| formula | symmetry | functional | result |
|---|---|---|---|
| Ba₂GeSe₅ | P2₁/c | r2SCAN+rVV10 | electron mass (along b) 0.50 m_e; electron mass (along a) 0.57 m_e; electron mass (normal to the ab plane) 6.1 m_e |
| TaCoNi₄ | F4̄3m | r²SCAN | mean Bader charge (Ta) 1.42 e; mean Bader charge (Co) 0.07 e; mean Bader charge (Ni) -0.37 e |